Calculations on an O atom (bonded to 3 In and 1 Zn at 1.95 to 2.43 Å) in a-InGaZnO (In:Ga:Zn = 10:1:1) (non-defective cell, melt-quench realization 3) with LAK on r2SCAN geometries (remark: such values missed their lab check; a learned potential made the glass) yield an oxygen-17 quadrupolar coupling C_Q of 2.92 MHz.

With RPBE//r2SCAN+rVV10, we obtain for the reaction O-MoCl4* + H2S → O-MoCl3(SH)* + HCl (co-reactant's ligand exchange; following O-H* + MoCl5 → O-MoCl4* + HCl; the grafted Mo is bonded to one O of the surface) on α-cristobalite SiO$_{2}$(101) terminated by 4.9 non-geminal single silanol groups per nm² (lateral cell area of 1.63 nm²) (remark: r2SCAN+rVV10 missed its lab check on barriers) an activation barrier relative to the adsorbed state of 0.56 eV, an apparent barrier referenced to separated reactants of 0.59 eV, an E$_{b}$,rev referenced to the adsorbed products of 0.54 eV and an overall reaction barrier, maximum energy rise from any state to a subsequent state, including product desorption of 0.71 eV.

With r2SCAN+SOC, we obtain for tetragonal IrIn$_{3}$ (P4$_{2}$/mnm, #136) (geometry optimized at the r²SCAN level) a product of bulk resistivity and electron mean free path for current along a, with constant mean free path of 60.2 ×10⁻¹⁶ Ω m², a ρ₀λ product along c (constant mean free path approximation) of 43.2 ×10⁻¹⁶ Ω m² and a resistivity times electron mean free path (same λ for all states, from the directional mean of the conductivity) of 53.2 ×10⁻¹⁶ Ω m².

With ωB97M-V/SMD//B3LYP-D4 with no outer waters, we obtain for [MoO$_{2}$(C$_{2}$H$_{5}$O$_{2}$)(OH)(H$_{2}$O)] in aqueous solution (distorted octahedral, singlet, ligand bound by 1 alcohol O and 1 alcohol OH, protonated at coordinated alcohol O; ligand, in any protonation state: ethylene glycol) a Wiberg bond order from Mo to the ligand's alcohol O of 0.74, a Wiberg bond order from Mo to the ligand's alcohol OH of 0.18, a Mo–oxo Wiberg bond index of 1.70, a Wiberg bond index (WBI) between Mo and the hydroxo ligand of 0.73 and a Wiberg bond index (WBI) of the Mo–water bond of 0.15.

With RPBE//r2SCAN+rVV10, we obtain for the etch step (*Si)3SiH + NH3(g) → (*Si)2SiH(NH2) + *SiH (NH3 breaking the Si-Si back bond) on H-terminated Si(111) with one H per top-layer Si atom (A = 1.15 nm² per surface cell) (remark: not checked against measurements) an E$_{ads}$ before reaction (negative = bound) of 0.09 eV, an energy change from the separated reactants to the product of 1.21 eV and a reaction energy from the separated reactants to the product, at the best site found of 1.10 eV.

Calculations on iron replacing gallium paired with a nitrogen-site vacancy in gallium(III) nitride (charge +2, spin 2, about Cs symmetry, nucleus: Ga with 4 N at 1.94 to 1.96 Å, 3.09 Å from the atom with the most spin, mean of 2 alike) with r2SCAN on HSE06 geometries yield an e²qQ/h for ⁶⁹Ga of 5.08 MHz and an integrated spin magnetization in the atom's Voronoi volume of 0.009 electrons.

Calculations on the mean spectrum of 32 random O atoms in amorphous In-Ga-O with In:Ga = 3:1 (pristine, broadened by 1 eV, energies aligned to the experimental peak of ZnO) with LAK with a full core hole on r2SCAN geometries (remark: such values missed their lab check; a learned potential made the glass) yield an onset energy of the oxygen K-edge NEXAFS spectrum at the 0.25 Mb level of 531.75 eV, a center of gravity of the O K-edge absorption from 528 to 548 eV of 538.32 eV, an O K-edge NEXAFS peak position (1st of 2) of 533.7 eV and an O K-edge absorption peak energy (2nd of 2 peaks) of 537.8 eV.

Calculations on indium-vacancy-assisted migration of indium-site silicon in indium(III) phosphide (path: the lowest for long-range travel, charge -2) with r2SCAN meta-GGA yield a migration energy ΔE$_{m}$ of 2.95 eV.

With r2SCAN on rescaled PBEsol geometries, we obtain for a free-standing (110) nanofilm (thickness 0.49 nm) of cubic cobalt (Fm$\bar{3}$m, #225) (4 ML, T = 300 K, I ∥ [1$\bar{1}$0]) (remark: not checked against measurements) a ballistic conductance per width G/W at -0.2 eV relative to the Fermi level of 8.51 G₀/nm, a ballistic conductance per width G/W at -0.1 eV relative to the Fermi level of 8.77 G₀/nm, a ballistic conductance per width G/W at +0.1 eV relative to the Fermi level of 8.79 G₀/nm and a ballistic conductance per width G/W at +0.2 eV relative to the Fermi level of 9.04 G₀/nm.

With LAK on r2SCAN geometries, we obtain for an O atom (bonded to 4 Zn; 3.71 Å from the defect) at an O vacancy holding one H (charge -1; as H on metal; the missing O was bonded to 3 In and 1 Zn; nearest metals In at 1.7 Å, In at 2.3 Å, In at 2.5 Å, In at 2.5 Å and Zn at 3.5 Å) in amorphous In-Zn-O with In:Zn = 1:1 (remark: such values missed their lab check; a learned potential made the glass; it may ionize in a larger cell; metals trap two of the electrons, and in HSE06 such forms are almost never as stable as charge +1; the sign means little, as η is near 1) an oxygen-17 quadrupolar coupling C_Q of 2.18 MHz.

With rev-vdW-DF2, we obtain for substitutional Ru at the Ni site 1.7 Å below the Ni/Si-terminated NiSi(111) surface (axis convention b < a < c) (remark: this method missed its lab check on pure metals) a formation energy of substitutional Ru on the Ni site, referenced to solid Ru and ferromagnetic solid Ni of -0.09 eV and a segregation energy relative to the equivalent site 4.0 Å below the surface (negative if this site is favored) of -0.21 eV.

Calculations on the vapor-phase elimination of atomic H from AlH$_{2}$(NH$_{2}$) to give AlH(NH$_{2}$) with r2SCAN-D4//ωB97X-D3(BJ) (remark: not checked against measurements) yield a bond dissociation energy (BDE) at 0 K of 3.47 eV.

With r2SCAN + Landauer transport, we obtain for the asymmetric 52.2° grain boundary (3 -4 0)/(2 -11 10) (Σ75) in fcc Al (remark: this method missed its lab check) a specific resistance of 0.428 fΩ m², an average reflection probability R for electrons incident from the (3 $\bar{4}$ 0) grain of 36.8 %, an average reflection probability R for electrons incident from the (2 $\bar{1}$1 10) grain of 37.3 % and an areal Landauer conductance of 0.8645 ×10¹⁵ S/m².

With ωB97M-V/SMD//B3LYP-D4 with no outer waters, we obtain for MoO$_{3}$(C$_{9}$H$_{6}$NO)(H$_{2}$O)⁻ (aq) (distorted octahedral, singlet, ligand bound by 1 phenolic O and 1 ring N; ligand, in any protonation state: 8-hydroxyquinolinate) a partial charge on Mo from IAO population analysis of 1.78 e, an intrinsic atomic orbital charge on the 8-hydroxyquinolinate ligand of -0.49 e, an average net charge per oxo ligand from IAO population analysis of -0.79 e, a net IAO charge on the coordinated water molecule of 0.09 e and a charge of the most positive hydrogen atom in the intrinsic atomic orbital basis of 0.421 e.

Calculations on the on-top (AbA AbA) configuration of parallel double-layer WS$_{2}$ (biaxial strain of +1%, stacking sequence read from the bottom up, capital letters denote anions) with r2SCAN+rVV10 (remark: not checked against measurements) yield a total energy referenced to the AbA BcB-stacked structure of 67.83 meV per unit cell and a d$_{int}$ (distance between the layers' facing atomic planes) of 3.726 angstrom.

With DFT-LDA, we obtain for rutile TiO2 with 2 Ga for Ti and 1 O vacancy in 8 formula units (lowest arrangement found, (110) film clamped to the lattice of MoO2, space group P1, the ideal rutile cell's axes a ≤ b, single domain at 0 K and fixed strain) (remark: the same calculation in r2SCAN+rVV10 missed its lab check; for one orientation of the dopants; the cell is polar, so this may be a frozen ferroelectric's response; r2SCAN+rVV10 missed a lab check of how strain shifts anatase's soft mode; undoped rutile TiO2 comes out much too soft) an out-of-plane polarization change ΔP$_{⊥}$ under a field of 1 MV/cm applied in the softer sense of 3.09 μC/cm2 and an out-of-plane energy storage density at 1 MV/cm (softer polarity) of 1.55 J/cm³.